Compound; Space group; System; Method; Remark; E_f − E_f,min for Ti sites, Mo-rich limit bounded by zero native defect formation energy [eV]; E_f − E_f,min for Ti sites, Si-rich limit bounded by zero native defect formation energy [eV]; E_f − E_f,min for Ti sites at mid-range chemical potentials [eV]
trimolybdenum silicide (Mo₃Si); No. 223; titanium dopant on a silicon site; RPBE; not checked against measurements; 0.00; 3.26; 1.52